{"formula": "amorphous InGaZnO4 of low density (5.24 g/cm³)", "case": "Zn atom (bonded to 4 O; 3.50 Å from the defect) at interstitial H (charge -1; as H on metal; nearest metals Zn at 1.8 Å, In at 1.9 Å, In at 2.8 Å, Ga at 2.8 Å and In at 3.1 Å)", "xc": "DFT-r2SCAN", "remark": "not checked against measurements; a learned potential made the glass; usually not the lowest form at this charge; without the cell's charged background, about 0.2 eV higher per unit of positive charge; with the core hole its sign may differ", "initial-state Zn 1s binding energy relative to the average for zinc in the defect-free film [eV]": -0.43, "Zn 1s binding energy shift in the initial-state approximation, relative to the same atom without the defect [eV]": -0.26}
{"formula": "HfCl4 adsorbed on Cu(100), with half a layer of Cl in fourfold hollows (c(2×2))", "case": "intact molecule, surface coverage 0.99 nm^-2", "xc": "r2SCAN+rVV10", "shortest non-bonded adsorbate Hf to surface Cl distance [Å]": 3.52, "largest adsorption-induced change in Hf-Cl bond length [Å]": 0.008}
{"formula": "CH₃ adlayer on the Si-terminated IrSi(011) surface (axes b < a < c)", "case": "surface cell area 1.57 nm²", "xc": "optB88-vdW//rev-vdW-DF2", "remark": "not checked against measurements", "average chemisorption or physisorption energy per adsorbate at 10.2 per nm², negative if bound [eV]": -2.11}
{"formula": "gas-phase DEA reaction RhI(CO)₂ + e⁻ → Rh(CO)₂⁻ + I", "xc": "r2SCAN-D4//ωB97X-D3(BJ)", "remark": "not checked against measurements", "reaction threshold energy from thermochemistry at 0 K [eV]": 0.53}
{"formula": "gaseous WO2⁺", "case": "doublet, cation of: tungsten dioxide", "xc": "ωB97X-D3(BJ)", "W–O distance (center to ligand) [Å]": 1.659, "O–W–O valence angle [deg]": 103}
{"formula": "gaseous Ge(SiH3)4", "case": "name: tetrakis(silyl)germane", "xc": "ωB97M-V without VV10//ωB97X-D3(BJ)", "net dipole moment [D]": 0.00}
{"formula": "amorphous In-Ga-Zn oxide (In:Ga:Zn = 4:1:1)", "case": "O atom (bonded to 4 In at 2.13 to 2.29 Å) (the lower in coupling of 2 such), defect-free, quenched sample 4", "xc": "r2SCAN with semicore states", "remark": "such values missed their lab check; a learned potential made the glass", "C_Q(¹⁷O) [MHz]": -2.11}
{"formula": "monoclinic zirconium dioxide", "case": "Si substitutional on Zr, spin-polarized, total moment 0 μB at charge state 0 and 1 μB at charge state -1, not the lowest-energy structure but a metastable one at charge state 0", "xc": "DD-r2SCAN", "mass-weighted displacement ΔQ between charge states 0 and -1 [amu^½ Å]": 5.67, "maximum atomic displacement between charge states 0 and -1 [Å]": 0.56}
{"formula": "bixbyite In2O3", "sg": "Ia-3", "case": "interstitial N, charge 0, spin 1/2, about C1 symmetry, nucleus: In with 6 O at 2.12 to 2.34 Å and 1 N at 2.13 Å, 2.13 Å from the atom with the most spin", "xc": "DFT-HSE06", "remark": "the isotropic part lacks core polarization", "indium-115 isotropic HFC constant [MHz]": -85.7, "¹¹⁵In dipolar hyperfine coupling T (A∥ = A_iso + 2T) [MHz]": -1.59}
{"formula": "gas-phase DEA reaction AsHI + e⁻ → AsI⁻ + H", "xc": "CCSD(T)//ωB97X-D3(BJ)", "remark": "not checked against measurements", "reaction threshold energy from thermochemistry at 0 K [eV]": 1.22}
{"formula": "elementary step Al(C₂H₅)₃* → Al(C₂H₅)₂* + C₂H₅* over the Al/Sc termination of Al₃Sc(111) after deposition of 16.4 Al atoms per nm²", "case": "surface cell area 1.16 nm²", "xc": "optB88-vdW//rev-vdW-DF2", "remark": "the same calculation in rev-vdW-DF2 missed its lab check on clean surfaces' barriers", "saddle-point energy with respect to the gaseous reactant [eV]": -1.23, "ΔE_TS relative to the clean surface (gas-phase reference for both) [eV]": 0.04}
{"formula": "Σ31 (51-60) twin boundary in WC-type TaN", "xc": "DFT-r2SCAN", "remark": "not checked against measurements", "single-crystal cleavage work parallel to the boundary planes [J/m^2]": 6.42}